Computed values

[ωB97M-V//r²SCAN+rVV10] a-SiO2 with 4.1 OH/nm², etch step (*O)SiF3 + HF(g) + NH3(g) → *OH + NH3(g) + SiF4(g) (HF breaking the last Si-O back bond, with NH3 as the proton's relay; once the site has reacted with 2 HF), four-coordinate silicon site, initial bond distances 1.57, 1.57 and 1.57 Å to fluorine and 1.59 Å to oxygen, 1.45 nm² cell (remark: not checked against measurements; a proton is already shared or passed in the adsorbed state; a structure isn't fully relaxed; one patch of a glass that a learned potential made; one site of one small amorphous model; the surface is metastable, as it has a lower form): co-adsorption energy of both molecules before reaction (negative if bound) = -1.57 eV